According to HSE06, Ti2Al3 (space group C2/m, No. 12) has a calculated band-gap energy of 0.00 eV.